{"compound": "Si2CN4", "space_group": "Aea2, No. 41", "system": "Si-site Ni (Ni(Si)), 12.5% Ni-doped", "method": "DFT-LDA", "total spin moment per cell [μB]": 3.997, "maximum local spin moment [μB]": 1.698}
{"compound": "LiF2H", "space_group": "R-3m, No. 166", "system": "F-site O (O(F)), substituted fraction x = 1/16", "method": "r2SCAN meta-GGA", "total spin moment per cell [μB]": 1}
{"compound": "RuLa2CaO6", "space_group": "P21/c, No. 14", "system": "neutral Ca-on-Ru antisite defect (Ca(Ru)), 40 atoms/cell", "method": "DFT (PBEsol)", "total spin moment per cell [μB]": 8, "maximum local spin moment [μB]": 1.509}
{"compound": "scheelite calcium tungsten oxide", "system": "Ca-site vanadium, substituted fraction x = 1/8", "method": "DFT (PBEsol)", "total spin moment per cell [μB]": 3, "maximum local spin moment [μB]": 2.116}
{"compound": "MoLa3O6", "space_group": "R-3, No. 148", "system": "neutral vacant Mo site (Va(Mo)) (site 1 of 2), 40 atoms/cell", "method": "r2SCAN+D3(BJ)", "remark": "not the ground state", "total spin moment per cell [μB]": 6, "maximum local spin moment [μB]": 1.718}
{"compound": "AlFeBi2O6", "space_group": "R-3, No. 148", "system": "neutral Fe-on-Bi antisite defect (Fe(Bi)), 40 atoms/cell", "method": "AM05+U", "remark": "not the ground state", "total spin moment per cell [μB]": 25, "maximum local spin moment [μB]": 4.342}
{"compound": "In6PAs5", "space_group": "R3", "system": "O substituting for As (site 2 of 3), 1 in 20", "method": "DFT (PBEsol)", "remark": "doubtful", "total spin moment per cell [μB]": 0.497, "maximum local spin moment [μB]": 0.014}
{"compound": "zinc-blende BeS", "space_group": "F-43m", "system": "Mn substituting for Be, 1 in 27", "method": "PBEsol+SOC", "total spin moment per cell [μB]": 5, "maximum local spin moment [μB]": 4.083, "magnitude of the largest atomic orbital magnetic moment [μB]": 0.004}
{"compound": "Ga2MnS2Se2", "space_group": "P1, No. 1", "system": "neutral vacant Se site (Va(Se)) (site 1 of 2), 35 atoms/cell", "method": "r2SCAN meta-GGA", "total spin moment per cell [μB]": 25, "maximum local spin moment [μB]": 4.406}
{"compound": "Cu2ZnSiS4", "space_group": "Pmn21", "system": "Br substituting for S (site 1 of 3), 1 in 16", "method": "DFT (PBEsol)", "total spin moment per cell [μB]": 1, "maximum local spin moment [μB]": 0.239}
{"compound": "MnLu2Se4", "space_group": "I41/amd, No. 141", "system": "Lu-site Ca (Ca(Lu)), substituted fraction x = 1/8", "method": "DFT (PBEsol)", "total spin moment per cell [μB]": 19, "maximum local spin moment [μB]": 4.155}
{"compound": "Al3AsSb2", "space_group": "P63mc, No. 186", "system": "neutral native Sb interstitial (Sb(i)), 48 atoms/cell", "method": "rVV10", "remark": "doubtful: the moment doesn't fit the electron count, so bands are partly filled on this k-mesh", "total spin moment per cell [μB]": 0.580, "maximum local spin moment [μB]": 0.037}
{"compound": "Mg3CdZn2S6", "space_group": "R3m", "system": "neutral Zn vacancy (site 2 of 2), 48-atom cell", "method": "DFT-LDA", "remark": "doubtful", "total spin moment per cell [μB]": 0.222, "maximum local spin moment [μB]": 0.060}
{"compound": "CdSrSbBr", "space_group": "R-3m, No. 166", "system": "Sb-site Se (Se(Sb)), substituted fraction x = 1/8", "method": "vdW-DF2", "remark": "doubtful: the moment doesn't fit the electron count, so bands are partly filled on this k-mesh", "total spin moment per cell [μB]": 0.594, "maximum local spin moment [μB]": 0.035}
{"compound": "chalcopyrite MgSiP2", "space_group": "I-42d", "system": "Ta substituting for Mg, 1 in 10", "method": "AK13", "total spin moment per cell [μB]": 0.994, "maximum local spin moment [μB]": 0.634}
{"compound": "hafnium orthosilicate", "space_group": "I41/amd, No. 141", "system": "O-site Br (Br(O)), substituted fraction x = 1/24", "method": "DFT (PBEsol)", "total spin moment per cell [μB]": 1, "maximum local spin moment [μB]": 0.228}
{"compound": "Al2GaN2P", "space_group": "P1, No. 1", "system": "neutral vacant Al site (Va(Al)) (site 2 of 4), 24 atoms/cell", "method": "BLYP", "remark": "doubtful", "total spin moment per cell [μB]": 0.498, "maximum local spin moment [μB]": 0.245}
{"compound": "AgAlTe2", "space_group": "I-42d", "system": "Fe substituting for Al, 1 in 8", "method": "r2SCAN+rVV10", "total spin moment per cell [μB]": 5, "maximum local spin moment [μB]": 3.622}
{"compound": "PtVSe4", "system": "Se-site P (P(Se)) (site 3 of 4) in a sheet, 12.5% P-doped", "method": "DFT-LDA", "total spin moment per cell [μB]": 0.933, "maximum local spin moment [μB]": 0.579}
{"compound": "Al2TeSe4", "space_group": "I4/m, No. 87", "system": "Se-site Cl (Cl(Se)), substituted fraction x = 1/16", "method": "PBEsol+D3(BJ)", "total spin moment per cell [μB]": 1, "maximum local spin moment [μB]": 0.294}
{"compound": "monoclinic sodium hydroxide", "system": "Na-site Mg (Mg(Na)), substituted fraction x = 1/8", "method": "DFT (PBEsol)", "remark": "doubtful", "total spin moment per cell [μB]": 0.125, "maximum local spin moment [μB]": 0.002}
{"compound": "RhRu3", "space_group": "P-6m2, No. 187", "system": "Rh-site Co (Co(Rh)) (site 2 of 2), 11.1% Co-doped", "method": "DFT (PBEsol)", "remark": "doubtful", "total spin moment per cell [μB]": 0.674}
{"compound": "RaSrBr4", "space_group": "R-3m", "system": "neutral Sr vacancy, 24-atom cell", "method": "DFT (PBEsol)", "remark": "doubtful: the moment doesn't fit the electron count, so bands are partly filled on this k-mesh", "total spin moment per cell [μB]": 1.749, "maximum local spin moment [μB]": 0.130}
{"compound": "Ga4CdO7", "space_group": "C2/c, No. 15", "system": "Ga-site Hg (Hg(Ga)) (site 2 of 2), substituted fraction x = 1/8", "method": "PBEsol+SOC", "total spin moment per cell [μB]": 0.974, "maximum local spin moment [μB]": 0.342, "magnitude of the largest atomic orbital magnetic moment [μB]": 0.035}